(11-20)-oriented rhombohedral AgCuAl2 surface (R3m), 8.6 Å thin film by PBE -> average nearest-neighbor distance 2.583 Å, slab thickness between the outermost nuclei 7.195 Å, shortest interatomic distance d_min 2.421 Å
(11-20)-oriented hexagonal ZrWC2 surface (P-6m2), 7.6 Å thin film by PBEsol -> mean density of states in a window of roughly ±0.2 eV centred on E_F 0.520 states/eV per atom
Sb4Se3S3 (Cm) by PBEsol+D3 -> volume 25 Å³/atom
monoclinic WMoTe4 (C2/m) by PBEsol (remark: doubtful) -> CBM effective mass 0.46 m_e
argutite (GeO2), neutral O vacancy defect (Vac_{O}), periodic cell with 24 atoms by HSE06@PBE -> calculated maximum bandgap in the neighbourhood of the Fermi energy 2.174 eV, calculated energy gap between occupied and unoccupied states 2.174 eV; vs lab value: undoped GeO2 (rutile, P42/mnm): band gap = 4.68 eV
hexagonal La2TiMoN4 (P-6m2), S-on-N substitution (S_{N}) (next to 3 La, 1 N and 3 Ti), 1 in every 16 substituted by AM05 -> mean density of states in a window of roughly ±0.4 eV centred on E_F 0.290 states/eV per atom
InN, (10-10) film, slab thickness of about 12 Å by PBEsol -> ionization energy 5.2 eV
CsCd4As3 (P4/mmm) by PBE0@PBE -> calculated maximum bandgap in the neighbourhood of the Fermi energy 1.273 eV, calculated energy gap between occupied and unoccupied states 1.273 eV